Calculated properties

the aqueous cleavage of the Si-O bond of SiF3-OSiH3 (a cluster model of SiO2) by HF, 6 further explicit waters, etchant at 1 mol/L, associative path / ωB97M-V/C-PCM//B3LYP-D4 (remark: this method missed its lab check) / product-complex free energy at 25 °C, referenced to the free reactants: 13.2 kJ/mol
aqueous-phase silicon–nitrogen bond hydrolysis assisted by H<sub>2</sub>SO<sub>4</sub> in silicon nitride modeled as the Si(OH)<sub>3</sub>-N(SiH<sub>3</sub>)<sub>2</sub> cluster, associative route in 1 M pre-associated etchant with 3 extra explicit solvent waters / r2SCAN-D4/SMD//B3LYP-D4 (remark: this method missed its lab check) / product-complex free energy at 25 °C, referenced to the free reactants: -14.4 kJ/mol
aqueous cleavage of the Si-N bond of SiCl(OH)2-NHSiH3 (a cluster model of nitride with leftover Cl) by two HF, associative route in 1 M pre-associated etchant with 3 extra explicit solvent waters / DLPNO-CCSD(T)/CBS//B3LYP-D4 plus ωB97M-V/SMD solvation (remark: this method missed its lab check) / product-complex free energy at 25 °C, referenced to the free reactants: -74.1 kJ/mol
cleavage of the Si–Si bond in the Si cluster model Si(OH)<sub>3</sub>-SiH<sub>2</sub>SiH<sub>3</sub> by aqueous OH⁻, associative pathway, 3 additional explicit waters, etchant concentration 1 mol/L / LC-ωPBE-D3(BJ)/SMD//B3LYP-D4 (remark: this method missed its lab check) / product-complex free energy at 25 °C, referenced to the free reactants: -101.6 kJ/mol
aqueous SiF<sub>3</sub>-OSi(OH)<sub>3</sub> + F⁻ reaction (Si–O cleavage, SiO<sub>2</sub> cluster model), associative pathway, 2 additional explicit waters, etchant concentration 1 mol/L / ωB97M-V/C-PCM//B3LYP-D4 (remark: this method missed its lab check) / product-complex free energy at 25 °C, referenced to the free reactants: -49.7 kJ/mol
wet-etch step in which HF and H<sub>3</sub>O⁺ in water jointly break the Si-O bond of the SiO<sub>2</sub> cluster model SiF<sub>3</sub>-OSiF<sub>3</sub>, associative route in 1 M pre-associated etchant with 3 extra explicit solvent waters / ωB97M-V/SMD//B3LYP-D4 (remark: this method missed its lab check) / product-complex free energy at 25 °C, referenced to the free reactants: 23.6 kJ/mol
Si–N bond scission in SiF<sub>3</sub>-NHSi(CH<sub>3</sub>)<sub>3</sub>, a molecular model of SiCN, via acidic hydrolysis with H<sub>3</sub>O⁺ in water, associative pathway, 3 additional explicit waters, etchant concentration 1 mol/L / ωB97M-V/C-PCM//B3LYP-D4 (remark: this method missed its lab check; probably too high, as the hydronium must stay beside the bond) / product-complex free energy at 25 °C, referenced to the free reactants: -34.4 kJ/mol
Ti-O bond-breaking reaction in wet etching of Ti silicate by aqueous HF (cluster model Ti(OSiH<sub>3</sub>)<sub>2</sub>(OH)-OSiH<sub>3</sub>), 3 additional explicit waters, etchant concentration 1 mol/L, via initial coordination of the entering group to the metal / LC-ωPBE-D3(BJ)/SMD//B3LYP-D4 (remark: this method missed its lab check; includes the metal's uptake of water; the metal may hold too few waters; forms with a further bridge, which can be much lower, were left out) / product-complex free energy at 25 °C, referenced to the free reactants: -2.9 kJ/mol
the aqueous cleavage of the Si-O bond of Si(OH)3-OSi(OSiH3)3 (a cluster model of SiO2) by H3PO4, 3 further explicit waters, etchant at 1 mol/L, associative path / LC-ωPBE-D3(BJ)/SMD//B3LYP-D4 (remark: this method missed its lab check) / product-complex free energy at 25 °C, referenced to the free reactants: 32.9 kJ/mol
aqueous SiF<sub>3</sub>-N(CH<sub>3</sub>)<sub>2</sub> + H<sub>3</sub>PO<sub>4</sub> reaction (Si–N cleavage, SiCN cluster model), associative pathway, 3 additional explicit waters, etchant concentration 1 mol/L / LC-ωPBE-D3(BJ)/SMD//B3LYP-D4 (remark: this method missed its lab check) / product-complex free energy at 25 °C, referenced to the free reactants: -103.3 kJ/mol
NH<sub>4</sub>⁺-assisted In–O cleavage by aqueous HF<sub>2</sub>⁻ in the In(OH)<sub>2</sub>(H<sub>2</sub>O)-OIn(OH)<sub>2</sub>(H<sub>2</sub>O) model of In<sub>2</sub>O<sub>3</sub>, pathway with the new ligand coordinating to the metal first, 3 additional explicit waters, preformed etchant complex at 1 mol/L / PBE0-D3(BJ)/SMD//B3LYP-D4 (remark: this method missed its lab check; includes the metal's uptake of water; the metal may hold too few waters; forms with a further bridge, which can be much lower, were left out) / product-complex free energy at 25 °C, referenced to the free reactants: -46.4 kJ/mol
F⁻ attack on the germanium model cluster Ge(GeH<sub>3</sub>)(OH)<sub>2</sub>-GeH<sub>3</sub> with Ge–Ge bond rupture in aqueous solution, no extra explicit waters, [etchant] = 1 mol/L, by an associative mechanism / r2SCAN-D4/SMD//B3LYP-D4 (remark: this method missed its lab check; with so few waters the separated reactants lie too high, so the etchant seems too reactive) / product-complex free energy at 25 °C, referenced to the free reactants: -21.1 kJ/mol
Si–N bond cleavage by aqueous HF<sub>2</sub>⁻ in the silicon nitride cluster model Si(NH<sub>2</sub>)<sub>2</sub>(OH)-NHSiH<sub>3</sub>, associative pathway, 6 additional explicit waters, etchant concentration 1 mol/L / PBE0-D3(BJ)/SMD//B3LYP-D4 (remark: this method missed its lab check) / product-complex free energy at 25 °C, referenced to the free reactants: -55.4 kJ/mol
aqueous cleavage of the Si-N bond of the silicon oxynitride cluster model Si(OSiH<sub>3</sub>)<sub>3</sub>-NHSiH<sub>3</sub> by F⁻ with NH<sub>4</sub>⁺, associative route in 1 M pre-associated etchant with 3 extra explicit solvent waters / LC-ωPBE-D3(BJ)/SMD//B3LYP-D4 (remark: this method missed its lab check) / product-complex free energy at 25 °C, referenced to the free reactants: 7.6 kJ/mol
wet-etch step in which water, with the help of H<sub>3</sub>PO<sub>4</sub>(aq), cleaves the B-O bond of B(OH)<sub>2</sub>-OSi(OH)<sub>3</sub> (model cluster for borosilicate glass), associative pathway, 3 additional explicit waters, etchant concentration 1 mol/L / ωB97M-V/C-PCM//B3LYP-D4 (remark: this method missed its lab check) / product-complex free energy at 25 °C, referenced to the free reactants: 23.9 kJ/mol
Si-Si cleavage by HF<sub>2</sub>⁻(aq) in SiGe modeled as the Si(OH)<sub>3</sub>-Si(SiH<sub>3</sub>)(GeH<sub>3</sub>)<sub>2</sub> cluster, associative pathway, 3 additional explicit waters, etchant concentration 1 mol/L / ωB97M-V/C-PCM//B3LYP-D4 (remark: this method missed its lab check) / product-complex free energy at 25 °C, referenced to the free reactants: -97.6 kJ/mol
the aqueous cleavage of the Ga-O bond of [Ga(OH)3-OSi(OH)3]⁻ (a cluster model of a silicate of Ga) by F⁻, 3 further explicit waters, etchant at 1 mol/L, a path on which the metal first binds the new group / ωB97M-V/C-PCM//B3LYP-D4 (remark: this method missed its lab check; continuum solvation is poor at so high a charge; includes the metal's uptake of water; the metal may hold too few waters; forms with a further bridge, which can be much lower, were left out) / product-complex free energy at 25 °C, referenced to the free reactants: 29.3 kJ/mol
cleavage of the Si–Si bond in the Si cluster model SiH(SiH<sub>3</sub>)<sub>2</sub>-SiH<sub>3</sub> by aqueous OH⁻, associative pathway, 3 additional explicit waters, etchant concentration 1 mol/L / r2SCAN-D4/SMD//B3LYP-D4 (remark: this method missed its lab check) / product-complex free energy at 25 °C, referenced to the free reactants: -46.4 kJ/mol